With PBEsol, we obtain for CaMg2P2O8 (P-3, trigonal) a bulk modulus of 88 GPa.
With PET-OMat-S (machine-learned potential), we obtain for Mg2TiRh4In (P4/mmm, tetragonal) a bulk modulus of 146 GPa.
Calculations on PbFCl-type lanthanum fluoride selenide (P4/nmm, tetragonal) with r2SCAN yield a bulk modulus of 90 GPa.
Calculations on In3Al3NP5 (P3m1) with PBEsol yield a bulk modulus of 82 GPa.
Calculations on CsCaInBr2Cl4 (C2) with PBEsol yield a bulk modulus of 13 GPa.
Calculations on NbMnPt2 (I4/mmm, tetragonal) with PBEsol (remark: not the ground state) yield a bulk modulus of 237 GPa.
Calculations on B4N2PAs (P3m1) with HISS yield a bulk modulus of 231 GPa.
Calculations on NiZnTe (P4/nmm) with HSE06 yield a bulk modulus of 89 GPa.
Calculations on cadmium gallate (Imma, orthorhombic) with PBEsol yield a bulk modulus of 175 GPa.
Calculations on Tl2AsBi (I-42d, tetragonal) with PET-OMAD-S (machine-learned potential) yield a bulk modulus of 38 GPa.
Calculations on SrMgGe (Pnma, orthorhombic) with PBEsol yield a bulk modulus of 44 GPa.
With SevenNet-l3i5 (machine-learned potential), we obtain for MgCdZnMoO6 (R3, rhombohedral) a bulk modulus of 123 GPa.
With PBEsol, we obtain for Ca3CdO4 (Pm-3m, cubic) a bulk modulus of 121 GPa.
With HSE06, we obtain for Sc2Te (I4/mmm, tetragonal) a bulk modulus of 77 GPa.
With PBEsol, we obtain for BeCd2S2Se (I-4m2, tetragonal) a bulk modulus of 67 GPa.
Calculations on Sc4Ag4AlIn3 (Imm2) with PBEsol (remark: doubtful: it relaxed to a cell whose proportions differ from the given one's by over 8%) yield a bulk modulus of 86 GPa.